Simulation summary

When the (100) Au<sub>3</sub>Ag surface (I4/mmm, tetragonal) (4.1 Å film) is calculated with PBEsol, the work function is 5.1 eV.